First-principles data

formula & case & functional & remark & log10 of the net rate per site in s⁻¹ at 150 °C, ignoring competing reactions & log10 of the net rate per site in s⁻¹ at 250 °C, ignoring competing reactions & log10 of the net rate per site in s⁻¹ at 350 °C, ignoring competing reactions & log10 of the net rate per site in s⁻¹ at 450 °C, ignoring competing reactions \\
\hline
bare Mo(110) & reaction C4H4N* + H2 → pyrrole + H* at a full inhibitor layer of pyrrole (bound by pyrrole → C4H4N* + ½ H2; 4.6 per nm²), 1.54 nm² cell, gas at 10 Pa & transition-state theory on r2SCAN+rVV10 & this method missed its lab check on layers' densities and losses; a higher saddle may lie on the way; the loss may only thin the layer & -4.5 & -2.8 & -1.9 & -1.2 \\